First-principles data

1. AlN, nanosheet: PET-OMAD-S (machine-learned potential) formation energy -0.90 eV per atom
2. K$_2$NbCl$_3$Br$_3$ (R3m, no. 160): MACE-MPA-0 (machine-learned potential) formation energy -1.59 eV per atom
3. Cd2AsBr (P-6m2, no. 187): DFT (PBEsol) formation energy -0.23 eV per atom
4. Pb2SnZrO6 (Fm-3m): DFT (PBE) formation energy -1.87 eV per atom
5. HfZr$_2$N$_3$ (P-3m1, no. 164): PET-OMAD-S (machine-learned potential) formation energy -1.97 eV per atom
6. CaIrSi$_3$ (I4mm, no. 107): MACE-MPA-0 (machine-learned potential) formation energy -0.64 eV per atom
7. HfSiC$_2$ (P6$_3$mc, no. 186): PET-MAD-S 1.6 (machine-learned potential) formation energy -0.20 eV per atom
8. In$_2$B$_4$N$_5$As (Cm, no. 8): DFT (PBE) (remark: doubtful: it includes the strain energy of another functional's geometry) formation energy -0.39 eV per atom
9. ZrSiO$_4$ (P2, no. 3): DFT (PBEsol) formation energy -3.05 eV per atom; vs measured: ZrSiO4 (zircon, I41/amd): formation enthalpy -2033.4 kJ/mol
10. Li$_2$RhAlO$_4$ (P-3m1, no. 164): AM05 formation energy -1.74 eV per atom
11. Ge$_2$BiSbS$_5$ (R3m, no. 160): optB88-vdW formation energy -0.39 eV per atom
12. ReTe$_2$ (P6$_3$/mmc, no. 194): SevenNet-l3i5 (machine-learned potential) (remark: doubtful: it includes the strain energy of another functional's geometry) formation energy 0.13 eV per atom